Relaxed structures from a DFT study of K on Mg's site in Mg3CdTe4 (P-43m)

They can include metastable forms and reference structures, such as a clean host or a free molecule. Learned potentials proposed many of the starting structures, and made any amorphous part.

A periodic cell (6 Cd, 1 K, 17 Mg and 24 Te atoms, charge +1), relaxed in HSE06:
48
Lattice="6.4584 -6.4584 6.4584 6.4584 -6.4584 -6.4584 6.4584 12.9167 0" pbc="T T T"
Te 8.14 1.498 -4.787
Te 11.269 4.766 -4.835
Te 8.158 -4.192 -4.213
Mg 9.993 -0.096 -3.49
Mg 6.48 3.133 -3.251
Mg 9.692 6.487 -3.291
Mg 12.891 3.195 -3.202
Mg 9.621 -6.34 -3.084
Te 8.662 -2.257 -2.292
Te 8.169 4.734 -1.774
Te 11.583 -4.991 -1.698
K 5.539 -1.731 -1.747
Te 11.286 1.525 -1.653
Te 4.687 1.636 -1.654
Te 14.467 4.852 -1.656
Te 11.184 8.054 -1.658
Te 14.66 -1.644 -1.575
Cd 6.621 6.448 -0.21
Mg 9.925 -3.5 -0.111
Mg 9.738 3.216 -0.084
Cd 12.76 6.449 -0.058
Mg 16.147 -3.359 0.022
Cd 12.932 -0.071 -0.002
Mg 16.072 3.289 -0.021
Mg 9.547 9.485 0.005
Cd 12.974 -6.643 0.089
Mg 3.242 3.296 0.109
Cd 5.929 0.634 0.643
Te 7.962 -4.702 1.455
Te 5.154 4.746 1.455
Te 11.161 -8.08 1.587
Te 11.299 -1.764 1.57
Te 14.537 1.608 1.571
Te 11.268 4.77 1.642
Te 4.62 -1.605 1.665
Te 8.253 1.609 1.662
Te 8.005 8.019 1.68
Mg 9.51 -6.377 2.96
Mg 6.45 -3.144 3.175
Mg 9.772 -0.148 3.242
Mg 12.944 3.184 3.176
Mg 9.692 6.439 3.195
Mg 6.635 3.25 3.269
Te 8.15 -8.095 4.761
Te 4.787 -4.74 4.754
Te 8.138 -1.715 4.825
Te 11.311 1.595 4.774
Cd 12.524 6.106 6.039

A periodic cell (6 Cd, 1 K, 17 Mg and 24 Te atoms, net moment 1 μB), relaxed in DD-RSH-CAM:
48
Lattice="6.4584 -6.4584 6.4584 6.4584 -6.4584 -6.4584 6.4584 12.9167 0" pbc="T T T"
Te 8.33 -4.969 -5.025
Te 8.153 1.649 -4.853
Te 11.295 4.868 -4.882
Te 11.266 -1.609 -4.831
Mg 9.781 -6.442 -3.271
Mg 9.528 6.31 -3.332
K 6.081 -3.596 -3.224
Mg 9.664 -0.012 -3.2
Mg 12.821 3.258 -3.226
Te 8.046 -8.044 -1.748
Te 11.29 -4.747 -1.676
Te 4.893 1.626 -1.688
Te 11.293 -11.272 -1.623
Te 8.139 -1.62 -1.624
Te 14.56 -1.629 -1.65
Te 11.265 1.648 -1.626
Te 8.049 4.766 -1.591
Te 10.756 7.594 -1.115
Mg 9.648 -9.609 -0.106
Cd 12.937 -6.385 -0.059
Mg 3.312 3.228 -0.072
Mg 9.711 -3.157 -0.025
Mg 16.162 -3.216 -0.032
Cd 6.536 -0.004 -0.04
Cd 12.912 -0.005 -0.027
Mg 9.683 3.193 0.031
Cd 6.427 6.466 0.013
Cd 6.61 -6.567 0.148
Mg 9.539 9.813 0.173
Te 11.086 -7.874 1.396
Te 8.084 -4.73 1.636
Te 4.895 -1.652 1.628
Te 14.587 1.652 1.576
Te 11.316 -1.618 1.65
Te 8.092 1.648 1.668
Te 11.266 4.785 1.689
Te 8.029 8.084 1.714
Mg 9.692 -6.383 3.179
Mg 12.935 -3.271 3.165
Mg 9.692 -0.002 3.221
Mg 12.946 3.166 3.215
Mg 6.45 3.272 3.196
Mg 6.467 -3.206 3.272
Mg 9.702 6.478 3.27
Te 8.146 -8.141 4.724
Te 8.125 -1.619 4.824
Te 11.293 1.638 4.807
Cd 6.561 -6.466 6.378

A periodic cell (6 Cd, 1 K, 17 Mg and 24 Te atoms, charge -1), relaxed in DD-RSH-CAM:
48
Lattice="6.4584 -6.4584 6.4584 6.4584 -6.4584 -6.4584 6.4584 12.9167 0" pbc="T T T"
Te 8.303 -5.012 -5.052
Te 11.253 -1.618 -4.851
Te 8.124 1.611 -4.867
Te 11.254 4.834 -4.874
Mg 9.74 -6.476 -3.276
K 6.455 -3.197 -3.168
Mg 12.89 -3.154 -3.233
Mg 9.757 0.073 -3.21
Mg 6.504 3.155 -3.235
Mg 12.877 3.292 -3.247
Mg 9.631 6.38 -3.214
Te 8.055 -8.048 -1.703
Te 11.262 -4.752 -1.689
Te 4.866 1.575 -1.694
Te 14.548 -1.616 -1.631
Te 11.322 1.712 -1.608
Te 8.067 4.739 -1.611
Te 8.388 -1.386 -1.388
Te 11.019 7.843 -1.408
Cd 12.887 -6.416 -0.081
Mg 3.292 3.189 -0.081
Mg 16.081 3.253 -0.088
Mg 16.145 -3.236 -0.03
Cd 12.905 0.007 0.005
Mg 9.691 3.223 0.049
Cd 6.477 6.439 -0.001
Cd 12.895 6.408 0.049
Mg 9.756 -3.209 0.078
Cd 6.489 0.033 0.053
Mg 9.634 9.647 0.067
Te 11.051 -7.893 1.381
Te 8.054 -4.785 1.628
Te 4.856 -1.679 1.626
Te 14.583 1.611 1.611
Te 11.358 -1.636 1.712
Te 8.089 1.689 1.716
Te 11.289 4.763 1.716
Te 8.028 8.083 1.703
Mg 9.632 -6.441 3.182
Mg 6.456 -3.231 3.245
Mg 9.685 -0.012 3.227
Mg 12.945 3.149 3.23
Mg 9.693 6.461 3.229
Te 8.105 -1.64 4.815
Te 11.288 1.605 4.828
Te 14.581 4.744 4.772
Te 11.276 8.085 4.818
Cd 12.959 6.406 6.384

A periodic cell (6 Cd, 1 K, 17 Mg and 24 Te atoms, net moment 1 μB), relaxed in DD-RSH-CAM with forces of up to 0.14 eV/Å left:
48
Lattice="6.4584 -6.4584 6.4584 6.4584 -6.4584 -6.4584 6.4584 12.9167 0" pbc="T T T"
Te 8.229 -4.926 -4.949
Te 11.283 -1.644 -4.826
Te 8.154 1.605 -4.814
Te 11.288 4.816 -4.834
K 6.189 -2.913 -3.447
Mg 9.727 -6.463 -3.292
Mg 12.93 -3.174 -3.219
Mg 9.783 0.024 -3.17
Mg 6.501 3.169 -3.223
Mg 12.899 3.249 -3.224
Mg 9.671 6.363 -3.173
Te 8.073 -8.031 -1.671
Te 11.259 -4.777 -1.665
Te 4.899 1.546 -1.668
Te 8.143 11.178 -1.657
Te 14.571 -1.646 -1.595
Te 11.33 1.683 -1.581
Te 8.085 4.731 -1.594
Te 8.31 -1.508 -1.48
Te 11.119 7.937 -1.502
Cd 13.069 -6.329 -0.171
Mg 15.995 3.099 -0.166
Mg 16.184 -3.248 0.001
Cd 0.09 -0.072 -0.007
Cd 12.92 -0.015 0.022
Mg 3.327 3.144 -0.024
Cd 6.498 6.426 0.023
Cd 12.847 6.419 0.036
Mg 9.743 -3.199 0.072
Cd 6.543 -0.025 0.065
Mg 9.691 3.199 0.066
Mg 9.675 9.606 0.08
Te 10.744 -7.576 1.052
Te 8.043 -4.791 1.608
Te 4.848 -1.675 1.639
Te 11.351 -1.653 1.707
Te 8.107 1.646 1.73
Te 14.593 1.589 1.66
Te 11.293 4.758 1.711
Te 8.069 8.061 1.722
Mg 9.72 -0.023 3.249
Mg 12.938 3.155 3.241
Mg 9.532 -6.351 3.306
Mg 6.44 -3.228 3.253
Mg 9.706 6.426 3.257
Te 8.148 -1.696 4.825
Te 11.309 1.596 4.85
Te 11.321 8.046 4.84

A periodic cell (6 Cd, 1 K, 17 Mg and 24 Te atoms, charge +1), relaxed in DD-RSH-CAM:
48
Lattice="6.4584 -6.4584 6.4584 6.4584 -6.4584 -6.4584 6.4584 12.9167 0" pbc="T T T"
Te 8.464 -5.074 -5.089
Te 11.29 4.865 -4.853
Te 11.278 -1.592 -4.826
Te 8.162 1.662 -4.837
K 6.04 -3.636 -3.394
Mg 9.551 6.328 -3.282
Mg 9.807 -6.485 -3.159
Mg 9.679 -0.001 -3.199
Mg 12.829 3.245 -3.22
Te 11.293 -4.712 -1.67
Te 8.115 -1.661 -1.689
Te 4.911 1.613 -1.677
Te 14.497 4.864 -1.698
Te 11.299 -11.268 -1.61
Te 14.562 -1.631 -1.642
Te 11.269 1.641 -1.621
Te 8.036 4.758 -1.592
Te 10.789 7.647 -1.169
Cd 12.986 -6.33 -0.072
Mg 16.072 3.249 -0.087
Mg 3.361 3.288 -0.087
Mg 16.17 -3.207 -0.03
Mg 9.697 -3.146 -0.014
Cd 6.569 -0.022 -0.048
Cd 12.919 -0.006 -0.024
Mg 9.687 3.203 0.011
Cd 6.455 6.478 0.014
Cd 12.965 6.377 0.109
Mg 9.563 9.748 0.163
Te 10.991 -7.741 1.323
Te 8.057 -4.745 1.615
Te 4.889 -1.643 1.607
Te 11.3 -1.612 1.644
Te 14.583 1.635 1.607
Te 8.105 1.637 1.652
Te 11.258 4.762 1.707
Te 8.035 8.079 1.736
Mg 12.926 -3.252 3.154
Mg 9.704 0.009 3.226
Mg 12.941 3.16 3.229
Mg 6.478 3.284 3.177
Mg 9.636 -6.362 3.263
Mg 6.459 -3.204 3.288
Mg 9.701 6.466 3.268
Te 8.115 -1.619 4.825
Te 11.293 1.634 4.822
Te 14.594 4.77 4.774
Cd 6.506 -6.49 6.403

A periodic cell (6 Cd, 1 K, 17 Mg and 24 Te atoms, charge +1, net moment 2 μB), relaxed in DD-RSH-CAM:
48
Lattice="6.4584 -6.4584 6.4584 6.4584 -6.4584 -6.4584 6.4584 12.9167 0" pbc="T T T"
Te 8.642 -5.225 -5.352
Te 11.268 -1.589 -4.788
Te 8.121 1.661 -4.817
Te 11.27 4.9 -4.842
K 6.329 -3.983 -3.366
Mg 9.478 6.362 -3.32
Mg 9.885 -6.508 -3.163
Mg 9.633 -0.001 -3.174
Mg 12.809 3.264 -3.207
Te 8.021 -7.986 -1.729
Te 8.087 -1.703 -1.701
Te 4.873 1.603 -1.666
Te 11.244 -11.199 -1.635
Te 11.291 -4.73 -1.635
Te 14.548 -1.618 -1.635
Te 11.249 1.654 -1.616
Te 8.042 4.793 -1.566
Te 10.74 7.637 -1.137
Mg 3.397 3.415 -0.177
Mg 9.631 -9.531 -0.054
Cd 6.585 -0.034 -0.071
Cd 12.872 -6.389 0.027
Mg 16.127 -3.204 -0.004
Mg 9.699 -3.112 -0.015
Cd 12.902 0.006 -0.011
Mg 9.692 3.22 0.038
Cd 6.415 6.492 0.028
Cd 6.552 -6.521 0.173
Mg 9.517 9.8 0.162
Te 11.215 -8.026 1.553
Te 8.111 -4.734 1.633
Te 4.897 -1.648 1.592
Te 8.086 1.648 1.64
Te 14.558 1.694 1.573
Te 11.297 -1.598 1.673
Te 11.25 4.811 1.714
Te 8.006 8.111 1.729
Mg 9.717 -6.41 3.14
Mg 12.925 -3.236 3.193
Mg 9.681 0.035 3.226
Mg 12.912 3.17 3.23
Mg 6.472 3.264 3.201
Mg 6.486 -3.209 3.26
Mg 9.668 6.496 3.272
Te 8.134 -8.114 4.727
Te 8.067 -1.563 4.82
Te 11.266 1.658 4.839
Cd 12.843 6.39 6.265

A periodic cell (6 Cd, 1 K, 17 Mg and 24 Te atoms, charge +3), relaxed in DD-RSH-CAM with forces of up to 0.10 eV/Å left:
48
Lattice="6.4584 -6.4584 6.4584 6.4584 -6.4584 -6.4584 6.4584 12.9167 0" pbc="T T T"
Te 11.355 4.801 -4.779
Te 8.218 1.605 -4.714
Te 8.144 -4.174 -4.217
Mg 9.861 -0.146 -3.326
Mg 9.593 6.305 -3.287
Mg 12.854 3.127 -3.166
Mg 9.687 -6.273 -3.088
K 5.041 -3.095 -3.116
Te 8.225 -2.201 -2.242
Te 11.513 -4.783 -1.689
Te 1.768 -1.628 -1.699
Te 8.098 4.692 -1.655
Te 14.493 4.876 -1.723
Te 14.723 -1.64 -1.558
Te 11.289 1.501 -1.606
Te 4.745 1.677 -1.642
Te 10.728 7.554 -1.043
Mg 16.079 3.249 -0.159
Cd 13.227 -6.367 -0.065
Mg 9.816 -3.289 -0.142
Cd 6.56 6.452 -0.082
Cd 13.012 -0.045 0.008
Mg 9.756 3.174 -0.041
Mg 16.226 -3.302 0.054
Mg 3.305 3.333 0.127
Cd 12.986 6.324 0.133
Mg 9.529 9.746 0.231
Cd 6.138 0.358 0.336
Te 10.863 -7.472 1.044
Te 7.983 -4.622 1.492
Te 11.318 -1.696 1.557
Te 8.247 1.553 1.622
Te 14.68 1.658 1.614
Te 5.08 4.786 1.605
Te 4.707 -1.548 1.735
Te 11.289 4.707 1.722
Te 8.066 8.029 1.744
Mg 9.513 -6.195 3.142
Mg 12.898 -3.285 3.173
Mg 6.486 -3.078 3.229
Mg 9.832 -0.077 3.23
Mg 13.019 3.152 3.236
Mg 6.737 3.271 3.211
Mg 9.761 6.452 3.256
Te 4.893 -4.736 4.778
Te 8.222 -1.67 4.821
Te 11.353 1.628 4.814
Cd 12.626 6.136 6.104

A periodic cell (6 Cd, 1 K, 17 Mg and 24 Te atoms, charge +3), relaxed in DD-RSH-CAM:
48
Lattice="6.4584 -6.4584 6.4584 6.4584 -6.4584 -6.4584 6.4584 12.9167 0" pbc="T T T"
Te 11.362 4.82 -4.812
Te 8.289 1.644 -4.68
Te 8.167 -4.138 -4.199
Mg 9.911 -0.13 -3.302
Mg 9.584 6.302 -3.302
K 5.08 -3.018 -3.172
Mg 12.85 3.107 -3.22
Mg 9.624 -6.303 -3.083
Te 8.258 -2.179 -2.231
Te 14.375 4.892 -1.77
Te 4.743 1.652 -1.659
Te 8.116 4.681 -1.651
Te 14.692 -1.665 -1.564
Te 11.314 1.52 -1.58
Te 11.445 -4.932 -1.536
Te 10.744 7.594 -1.062
Mg 9.567 -9.564 -0.222
Mg 9.786 -3.268 -0.095
Cd 6.564 6.404 -0.062
Cd 13.431 -6.409 -0.017
Mg 16.253 -3.282 0.033
Cd 13.058 -0.011 0.022
Mg 9.753 3.166 -0.004
Mg 3.343 3.323 0.125
Cd 12.966 6.262 0.216
Mg 9.501 9.806 0.173
Cd 6.14 0.345 0.319
Te 10.927 -7.366 0.952
Te 7.906 -4.582 1.485
Te 11.36 -1.692 1.549
Te 14.729 1.707 1.607
Te 4.662 -1.522 1.722
Te 8.219 1.536 1.656
Te 5.102 4.742 1.655
Te 8.095 8.021 1.686
Te 11.289 4.665 1.774
Mg 9.493 -6.133 3.073
Mg 12.906 -3.287 3.198
Mg 6.407 -3.078 3.23
Mg 9.847 -0.103 3.214
Mg 12.999 3.094 3.258
Mg 6.682 3.185 3.296
Mg 9.74 6.429 3.25
Te 8.215 -8.052 4.689
Te 4.828 -4.724 4.785
Te 8.249 -1.729 4.785
Te 11.349 1.568 4.844
Cd 12.619 6.154 6.062

A periodic cell (6 Cd, 1 K, 17 Mg and 24 Te atoms, charge +2, net moment 1 μB), relaxed in DD-RSH-CAM:
48
Lattice="6.4584 -6.4584 6.4584 6.4584 -6.4584 -6.4584 6.4584 12.9167 0" pbc="T T T"
Te 8.621 -5.172 -5.232
Te 8.194 1.708 -4.763
Te 11.324 4.87 -4.825
Te 11.302 -1.616 -4.734
K 5.998 -3.716 -3.65
Mg 9.516 6.296 -3.308
Mg 12.833 3.208 -3.2
Mg 9.861 -6.541 -3.12
Mg 9.658 -0.027 -3.148
Te 8.007 -1.754 -1.782
Te 14.463 4.902 -1.702
Te 11.296 -11.244 -1.598
Te 11.277 -4.772 -1.575
Te 14.57 -1.645 -1.61
Te 4.903 1.614 -1.645
Te 11.252 1.637 -1.593
Te 8.051 4.776 -1.55
Te 10.772 7.648 -1.168
Cd 13.157 -6.283 -0.063
Cd 6.59 -0.061 -0.071
Mg 16.002 3.236 -0.14
Mg 3.444 3.394 -0.118
Mg 16.196 -3.2 -0.009
Mg 9.643 -3.104 -0.034
Cd 12.918 -0.005 -0.021
Mg 9.684 3.197 0.058
Cd 6.44 6.462 0.06
Cd 12.965 6.373 0.173
Mg 9.536 9.774 0.184
Te 10.929 -7.597 1.187
Te 8.051 -4.712 1.606
Te 4.876 -1.627 1.6
Te 11.284 -1.611 1.63
Te 14.586 1.657 1.621
Te 8.084 1.604 1.65
Te 11.255 4.779 1.724
Te 8.051 8.072 1.741
Mg 12.911 -3.204 3.184
Mg 9.722 0.026 3.219
Mg 6.51 3.227 3.236
Mg 12.914 3.158 3.243
Mg 9.592 -6.267 3.271
Mg 6.444 -3.194 3.265
Mg 9.695 6.456 3.293
Te 8.161 -8.133 4.745
Te 8.129 -1.622 4.807
Te 11.3 1.62 4.856
Cd 12.92 6.371 6.335

A periodic cell (6 Cd, 1 K, 17 Mg and 24 Te atoms, charge +1), relaxed in DD-RSH-CAM:
48
Lattice="6.4584 -6.4584 6.4584 6.4584 -6.4584 -6.4584 6.4584 12.9167 0" pbc="T T T"
Te 8.145 1.502 -4.785
Te 11.265 4.762 -4.831
Te 8.177 -4.19 -4.211
Mg 9.99 -0.098 -3.487
Mg 6.481 3.131 -3.251
Mg 9.69 6.484 -3.291
Mg 12.891 3.196 -3.203
Mg 9.625 -6.348 -3.083
Te 8.655 -2.26 -2.294
K 5.532 -1.735 -1.751
Te 8.171 4.728 -1.776
Te 11.579 -4.985 -1.702
Te 11.283 1.529 -1.659
Te 4.687 1.635 -1.658
Te 14.471 4.846 -1.66
Te 11.172 8.054 -1.655
Te 14.665 -1.647 -1.577
Cd 6.622 6.448 -0.208
Mg 9.922 -3.496 -0.112
Mg 9.739 3.215 -0.084
Cd 12.763 6.45 -0.057
Mg 16.148 -3.358 0.022
Cd 12.931 -0.071 -0.001
Mg 16.073 3.287 -0.021
Mg 9.545 9.49 0.006
Cd 12.975 -6.642 0.087
Mg 3.245 3.299 0.101
Cd 5.929 0.639 0.647
Te 7.969 -4.699 1.461
Te 5.15 4.741 1.461
Te 11.152 -8.077 1.586
Te 11.296 -1.77 1.574
Te 14.54 1.611 1.575
Te 11.264 4.767 1.645
Te 4.621 -1.609 1.664
Te 8.259 1.615 1.666
Te 8.009 8.025 1.684
Mg 9.509 -6.378 2.964
Mg 6.448 -3.146 3.174
Mg 9.773 -0.146 3.24
Mg 12.943 3.183 3.175
Mg 9.691 6.44 3.194
Mg 6.639 3.251 3.27
Te 4.782 -4.737 4.748
Te 8.149 -8.1 4.758
Te 8.141 -1.717 4.817
Te 11.307 1.598 4.771
Cd 12.527 6.112 6.046

A periodic cell (6 Cd, 18 Mg and 24 Te atoms), relaxed in HSE06 with forces of up to 0.12 eV/Å left:
48
Lattice="6.4584 -6.4584 6.4584 6.4584 -6.4584 -6.4584 6.4584 12.9167 0" pbc="T T T"
Te 8.064 -4.776 -4.82
Te 11.277 -1.617 -4.83
Te 8.086 1.648 -4.83
Te 11.262 4.854 -4.828
Mg 9.646 -6.416 -3.227
Mg 6.413 -3.183 -3.234
Mg 9.677 0.013 -3.237
Mg 12.892 3.252 -3.232
Mg 9.665 6.484 -3.228
Te 11.242 -11.241 -1.64
Te 4.79 -4.782 -1.635
Te 11.259 -4.79 -1.641
Te 8.068 -1.611 -1.639
Te 14.546 -1.628 -1.642
Te 11.273 1.641 -1.638
Te 4.795 1.664 -1.64
Te 8.086 4.829 -1.64
Te 14.511 4.861 -1.641
Mg 9.654 -9.642 -0.001
Cd 6.418 -6.419 -0.009
Cd 12.892 -6.437 0
Mg 9.661 -3.2 -0.001
Mg 16.144 -3.22 -0.005
Cd 6.423 0.029 -0.005
Cd 12.915 0.004 -0.013
Cd 19.329 0.036 -0.017
Mg 9.681 3.235 -0.004
Mg 3.205 3.266 -0.003
Cd 6.451 6.46 -0.009
Mg 9.646 9.717 -0.006
Te 11.249 -8.045 1.63
Te 8.047 -4.781 1.628
Te 4.775 -1.593 1.627
Te 11.274 -1.62 1.626
Te 8.079 1.641 1.628
Te 14.532 1.658 1.627
Te 11.263 4.845 1.63
Te 8.067 8.111 1.632
Mg 9.653 -6.415 3.214
Mg 6.417 -3.183 3.221
Mg 12.91 -3.217 3.219
Mg 9.68 0.013 3.223
Mg 6.452 3.244 3.217
Mg 12.893 3.249 3.22
Mg 9.667 6.48 3.223
Te 8.059 -8.055 4.813
Te 8.068 -1.608 4.816
Te 11.277 1.643 4.82

A periodic cell (6 Cd, 18 Mg and 24 Te atoms), relaxed in DD-RSH-CAM with forces of up to 0.10 eV/Å left:
48
Lattice="6.4584 -6.4584 6.4584 6.4584 -6.4584 -6.4584 6.4584 12.9167 0" pbc="T T T"
Te 8.073 -4.773 -4.817
Te 11.276 -1.618 -4.828
Te 8.092 1.655 -4.826
Te 11.261 4.851 -4.823
Mg 9.652 -6.417 -3.229
Mg 6.42 -3.181 -3.234
Mg 9.679 0.016 -3.238
Mg 12.896 3.253 -3.232
Mg 9.668 6.485 -3.227
Te 11.243 -11.236 -1.643
Te 8.062 -8.059 -1.646
Te 4.791 -4.774 -1.639
Te 11.257 -4.785 -1.645
Te 8.074 -1.61 -1.639
Te 14.552 -1.63 -1.647
Te 11.271 1.647 -1.643
Te 4.796 1.668 -1.644
Te 8.093 4.827 -1.643
Cd 12.876 -12.878 -0.013
Mg 9.657 -9.641 0
Cd 6.425 -6.417 -0.01
Cd 12.895 -6.436 0
Mg 9.664 -3.198 0
Mg 16.146 -3.216 -0.006
Cd 6.433 0.028 -0.008
Cd 12.916 0.005 -0.014
Mg 9.685 3.238 -0.003
Mg 3.209 3.268 -0.004
Cd 6.455 6.464 -0.008
Mg 9.652 9.716 -0.006
Te 11.249 -8.049 1.636
Te 8.057 -4.776 1.633
Te 4.778 -1.597 1.629
Te 11.271 -1.622 1.631
Te 8.087 1.648 1.631
Te 14.539 1.663 1.632
Te 11.264 4.844 1.633
Te 8.076 8.116 1.637
Mg 9.658 -6.416 3.215
Mg 6.42 -3.184 3.222
Mg 12.912 -3.214 3.219
Mg 9.683 0.016 3.224
Mg 6.453 3.247 3.216
Mg 12.897 3.251 3.22
Mg 9.671 6.48 3.223
Te 8.068 -8.059 4.811
Te 8.075 -1.61 4.812
Te 11.275 1.65 4.816

A periodic cell (6 Cd, 1 K, 17 Mg and 24 Te atoms, charge +1), relaxed in HSE06:
48
Lattice="6.4584 -6.4584 6.4584 6.4584 -6.4584 -6.4584 6.4584 12.9167 0" pbc="T T T"
Te 8.639 -5.23 -5.358
Te 11.274 -1.586 -4.793
Te 8.115 1.657 -4.822
Te 11.273 4.904 -4.849
K 6.331 -3.981 -3.367
Mg 9.478 6.361 -3.319
Mg 9.885 -6.508 -3.161
Mg 9.633 -0.001 -3.177
Mg 12.808 3.263 -3.207
Te 8.016 -7.984 -1.725
Te 8.084 -1.697 -1.696
Te 4.878 1.6 -1.66
Te 11.249 -11.2 -1.632
Te 11.297 -4.733 -1.629
Te 14.542 -1.615 -1.629
Te 11.252 1.647 -1.612
Te 8.037 4.796 -1.56
Te 10.745 7.635 -1.134
Mg 3.398 3.417 -0.177
Mg 9.631 -9.531 -0.054
Cd 6.584 -0.034 -0.069
Cd 12.871 -6.389 0.028
Mg 16.127 -3.205 -0.005
Mg 9.699 -3.111 -0.016
Cd 12.902 0.007 -0.01
Mg 9.692 3.219 0.037
Cd 6.415 6.492 0.03
Cd 6.552 -6.521 0.173
Mg 9.517 9.8 0.162
Te 11.218 -8.021 1.549
Te 8.107 -4.739 1.627
Te 4.9 -1.643 1.589
Te 8.08 1.645 1.635
Te 14.555 1.689 1.57
Te 11.303 -1.595 1.668
Te 11.254 4.815 1.707
Te 8.004 8.106 1.726
Mg 9.717 -6.409 3.141
Mg 12.925 -3.236 3.194
Mg 9.681 0.035 3.224
Mg 12.91 3.169 3.23
Mg 6.472 3.264 3.202
Mg 6.488 -3.208 3.259
Mg 9.668 6.495 3.274
Te 8.128 -8.112 4.73
Te 8.065 -1.557 4.825
Te 11.269 1.651 4.843
Cd 12.843 6.39 6.264

A periodic cell (6 Cd, 1 K, 17 Mg and 24 Te atoms, charge +1), relaxed in DD-RSH-CAM:
48
Lattice="6.4584 -6.4584 6.4584 6.4584 -6.4584 -6.4584 6.4584 12.9167 0" pbc="T T T"
Te 8.62 -5.196 -5.307
Te 11.276 -1.584 -4.787
Te 8.128 1.663 -4.814
Te 11.273 4.888 -4.842
K 6.23 -3.878 -3.413
Mg 9.484 6.346 -3.319
Mg 9.879 -6.511 -3.153
Mg 9.638 -0.003 -3.175
Mg 12.81 3.251 -3.208
Te 8.014 -8.003 -1.738
Te 11.297 -4.72 -1.651
Te 8.083 -1.709 -1.71
Te 4.876 1.606 -1.652
Te 11.254 -11.211 -1.628
Te 14.551 -1.625 -1.632
Te 11.249 1.646 -1.611
Te 8.042 4.786 -1.564
Te 10.752 7.628 -1.141
Mg 3.4 3.41 -0.156
Mg 9.622 -9.551 -0.071
Cd 6.585 -0.04 -0.067
Cd 12.902 -6.37 0.001
Mg 16.136 -3.21 -0.006
Mg 9.693 -3.129 -0.023
Cd 12.909 0.004 -0.009
Mg 9.691 3.215 0.041
Cd 6.424 6.492 0.032
Cd 6.562 -6.533 0.17
Mg 9.528 9.789 0.169
Te 11.159 -7.953 1.494
Te 8.095 -4.728 1.633
Te 4.897 -1.647 1.598
Te 8.088 1.64 1.642
Te 14.568 1.688 1.583
Te 11.295 -1.609 1.662
Te 11.256 4.801 1.713
Te 8.017 8.101 1.734
Mg 9.704 -6.393 3.158
Mg 12.92 -3.238 3.192
Mg 9.692 0.03 3.222
Mg 12.923 3.174 3.237
Mg 6.475 3.264 3.199
Mg 6.48 -3.204 3.27
Mg 9.675 6.482 3.274
Te 8.143 -8.117 4.74
Te 8.082 -1.57 4.822
Te 11.275 1.653 4.836
Cd 12.86 6.386 6.284
